{"compound": "clean tantalum (110) surface", "system": "ordered monolayer of the phosphonic acid C18H39O3P (R-PO(OH)2 → RPO3H* + ½ H2, R = octadecyl), grafting density 3.72 molecules/nm², 2 per simulation cell", "method": "BEEF-vdW on rev-vdW-DF2 geometries", "remark": "this kind of calculation missed its lab check; such changes were mostly too negative", "change in work function on coating [eV]": -2.29}